First-principles data

Fe2CuGa in P4/mmm by r2SCAN meta-GGA → field gradient Vzz (Fe) 4.05 ×10²¹ V/m², field gradient's asymmetry (Fe) 0.92, field gradient Vzz (Cu) -4.88 ×10²¹ V/m², field gradient's asymmetry (Cu) 0.00, quadrupole coupling size (Cu) 26.0 MHz, highest NQR line (Cu) 13.0 MHz
Sr2Pt3Ge5 in Ibam by r2SCAN meta-GGA → field gradient Vzz (Sr) -1.86 ×10²¹ V/m², field gradient's asymmetry (Sr) 0.71, quadrupole coupling size (Sr) 13.7 MHz, highest NQR line (Sr) 2.19 MHz
Cs2AgGdBr6 in Fm-3m by r2SCAN+rVV10 → field gradient Vzz (Cs) 0.00 ×10²¹ V/m², field gradient Vzz (Ag) 0.00 ×10²¹ V/m², field gradient Vzz (Gd) 0.00 ×10²¹ V/m², field gradient Vzz (Br) 12.2 ×10²¹ V/m², field gradient's asymmetry (Br) 0.00, quadrupole coupling size (Br) 91.0 MHz
Cu2O in I41/amd by r2SCAN meta-GGA → field gradient Vzz (Cu) -5.14 ×10²¹ V/m², field gradient's asymmetry (Cu) 0.97, quadrupole coupling size (Cu) 27.3 MHz, highest NQR line (Cu) 15.7 MHz, field gradient Vzz (O) -9.17 ×10²¹ V/m², field gradient's asymmetry (O) 0.00
Y8BSe3S4 in R-3m by r2SCAN meta-GGA → field gradient Vzz (B) 0.03 ×10²¹ V/m², field gradient Vzz (Se) 2.38 ×10²¹ V/m², field gradient's asymmetry (Se) 0.33
Rb2MoO4 in C2/m by r2SCAN meta-GGA → field gradient Vzz (Mo) -2.64 ×10²¹ V/m², field gradient's asymmetry (Mo) 0.56, quadrupole coupling size (Mo) 1.41 MHz, highest NQR line (Mo) 0.400 MHz
La2Fe2In in Immm by r2SCAN meta-GGA → field gradient Vzz (In) 8.92 ×10²¹ V/m², field gradient's asymmetry (In) 0.10, quadrupole coupling size (In) 167 MHz, highest NQR line (In) 27.7 MHz
CsBa2Mn2H11 in I4/mmm by r2SCAN meta-GGA → field gradient Vzz (Cs) -2.60 ×10²¹ V/m², field gradient's asymmetry (Cs) 0.00, quadrupole coupling size (Cs) 0.215 MHz, highest NQR line (Cs) 0.046 MHz, field gradient Vzz (Ba) 1.77 ×10²¹ V/m², field gradient's asymmetry (Ba) 0.00
Na3LaNp2Se6 in C2/m by r2SCAN+rVV10 → field gradient Vzz (La) 3.88 ×10²¹ V/m², field gradient's asymmetry (La) 0.07, quadrupole coupling size (La) 19.3 MHz, highest NQR line (La) 4.14 MHz
Mg4CuAg3 in P4/mmm by r2SCAN meta-GGA → field gradient Vzz (Cu) 0.00 ×10²¹ V/m²
C12H20Cl2PtS2 in P21/c by r2SCAN+rVV10 → field gradient Vzz (S) -16.0 ×10²¹ V/m², field gradient's asymmetry (S) 0.34, quadrupole coupling size (S) 26.8 MHz, highest NQR line (S) 13.7 MHz, field gradient Vzz (Cl) 22.5 ×10²¹ V/m², field gradient's asymmetry (Cl) 0.12
Ba2ZrIrO6 in Fm-3m by r2SCAN meta-GGA → field gradient Vzz (Ba) 0.00 ×10²¹ V/m², field gradient Vzz (Zr) 0.00 ×10²¹ V/m², field gradient Vzz (Ir) 0.00 ×10²¹ V/m², field gradient Vzz (O) 7.56 ×10²¹ V/m², field gradient's asymmetry (O) 0.00, quadrupole coupling size (O) 4.68 MHz
LaYSi in P4/nmm by r2SCAN meta-GGA → field gradient Vzz (Si) -0.22 ×10²¹ V/m², field gradient's asymmetry (Si) 0.00
K2RaCl4 in Cmcm by r2SCAN+rVV10 → field gradient Vzz (K) -0.77 ×10²¹ V/m², field gradient's asymmetry (K) 0.54, quadrupole coupling size (K) 1.13 MHz, highest NQR line (K) 0.590 MHz, field gradient Vzz (Ra) -19.4 ×10²¹ V/m², field gradient's asymmetry (Ra) 0.76
Li2PtSi3 in P63/mmc by r2SCAN meta-GGA → field gradient Vzz (Li) 0.07 ×10²¹ V/m², field gradient's asymmetry (Li) 0.00, quadrupole coupling size (Li) 0.071 MHz, highest NQR line (Li) 0.036 MHz, field gradient Vzz (Si) -1.33 ×10²¹ V/m², field gradient's asymmetry (Si) 0.20
Ba2BiZnO5 in Cmc21 by r2SCAN meta-GGA → field gradient Vzz (Bi) -20.0 ×10²¹ V/m², field gradient's asymmetry (Bi) 0.90, quadrupole coupling size (Bi) 204 MHz, highest NQR line (Bi) 31.6 MHz, field gradient Vzz (Zn) 11.0 ×10²¹ V/m², field gradient's asymmetry (Zn) 0.19
C14 Laves phase YTc2 by r2SCAN meta-GGA → field gradient Vzz (Y) 0.51 ×10²¹ V/m², field gradient's asymmetry (Y) 0.00
Y2GeSe in I41/amd by r2SCAN+rVV10 → field gradient Vzz (Y) -5.44 ×10²¹ V/m², field gradient's asymmetry (Y) 0.85, field gradient Vzz (Ge) -1.73 ×10²¹ V/m², field gradient's asymmetry (Ge) 0.00, quadrupole coupling size (Ge) 8.21 MHz, highest NQR line (Ge) 1.37 MHz
La3Al2Si4 in C2/m by r2SCAN meta-GGA → field gradient Vzz (Al) -0.40 ×10²¹ V/m², field gradient's asymmetry (Al) 0.30, quadrupole coupling size (Al) 1.44 MHz, highest NQR line (Al) 0.423 MHz
RbSbTeO6 in P312 by r2SCAN meta-GGA → field gradient Vzz (Rb) -6.01 ×10²¹ V/m², field gradient's asymmetry (Rb) 0.00, quadrupole coupling size (Rb) 19.4 MHz, highest NQR line (Rb) 9.70 MHz, field gradient Vzz (Sb) 4.73 ×10²¹ V/m², field gradient's asymmetry (Sb) 0.00
Cs4Rb3AgF8 in C2/m by r2SCAN meta-GGA → field gradient Vzz (Ag) 7.52 ×10²¹ V/m², field gradient's asymmetry (Ag) 0.17
C8H6AgF6N4P in Fdd2 by r2SCAN+rVV10 → field gradient Vzz (Ag) 11.9 ×10²¹ V/m², field gradient's asymmetry (Ag) 0.72, field gradient Vzz (P) 0.155 ×10²¹ V/m², field gradient's asymmetry (P) 0.46
SrSbO2Br in Cmcm by r2SCAN meta-GGA → field gradient Vzz (Br) 0.65 ×10²¹ V/m², field gradient's asymmetry (Br) 0.35, quadrupole coupling size (Br) 4.87 MHz, highest NQR line (Br) 2.48 MHz
RbBeF3 in P212121 by r2SCAN meta-GGA → field gradient Vzz (Rb) 4.01 ×10²¹ V/m², field gradient's asymmetry (Rb) 0.60, quadrupole coupling size (Rb) 12.9 MHz, highest NQR line (Rb) 6.85 MHz, field gradient Vzz (Be) -0.38 ×10²¹ V/m², field gradient's asymmetry (Be) 0.71